DFT results

the pre-reactive complex for gas-phase ligand exchange between RhHCl$_{2}$ and BH$_{3}$ to form RhH$_{2}$Cl and BH$_{2}$Cl (triplet multiplicity) was studied in ωB97X-D3(BJ), where its H-B Mayer bond order (additional bond between the two reactants) equals 0.58, its total Hirshfeld charge on the first reactant's atoms equals 0.05 e and its net spin population on the first reactant's atoms equals 1.78.